| crystal | space group | system | method | strain-induced change in total energy [meV atom⁻¹] | uniaxial stress (+ tensile, − compressive) [GPa] |
|---|---|---|---|---|---|
| trigonal Te | P3221 | +0.8% uniaxial strain along [1-100] | r2SCAN+D3(BJ) | -0.005 | 0.154 |